compound; symmetry; theory; calculated min. direct gap [eV]
K2CaMg5Sn4Sb6O30; P3; HSE06 hybrid DFT; 4.43